Computed values

Compound; Functional; VBO (film − the substrate) [eV]; CBO (film − the substrate) [eV]; experiment
orthorhombic AlInN2(010) [wurtzite (10-10)]/B1 CdO(100) heterointerface; r2SCAN+rVV10 with HSE06 band edges; 0.635; 2.27; -
cubic KBr(100)/tetragonal Ba2SnO4(001) heterointerface; r2SCAN+rVV10 with HSE06 band edges; -1.55; -0.456; -
monoclinic V2O5(001)/tetragonal SrAu2O4(100) heterointerface; r2SCAN+rVV10 with HSE06 band edges; -1.48; -1.77; -
rhombohedral MgTiO3(0001)/rhombohedral ZnTiO3(0001) heterointerface; r2SCAN+rVV10 with HSE06 band edges; -0.0516; 0.454; -
Fm-3m BaO(100) on Immm Rb2PtS2(001); r2SCAN+rVV10 with HSE06 band edges; -0.703; 0.114; -
hexagonal AlN(0001)B/hexagonal GaN(0001)A heterointerface, lattice match 3; r2SCAN+rVV10 with HSE06 band edges; -1.10; 1.35; "the interface of AlN with GaN (wurtzite): valence band offset = 0.7 eV (in size); the interface of GaN with AlN: conduction band offset = 2.05 eV (in size, along [0001])"
P42/mnm TiO2(100) on Pmn21 Te2SO7(010); r2SCAN+rVV10 with HSE06 band edges; 1.76; 0.314; -
Fm-3m CaF2(111) on I41/amd ScPO4(100); r2SCAN+rVV10 with HSE06 band edges; -1.26; 1.52; -
rhombohedral SrCN2(01-12)/tetragonal CuInS2(110) heterointerface; r2SCAN+rVV10 with HSE06 band edges; -1.63; 1.59; -
hexagonal Si3N4(0001)/cubic Mg2Ge(111) heterointerface; r2SCAN+rVV10 with HSE06 band edges; -1.96; 3.41; -
cubic AlP(110)/orthorhombic Sr2Sn(100) heterointerface, lattice match 2; r2SCAN+rVV10 with HSE06 band edges; -1.66; 0.0757; -
cubic GaP(110)/chalcopyrite AgAlTe2(101) heterointerface; r2SCAN+rVV10 with HSE06 band edges; -0.134; 0.117; -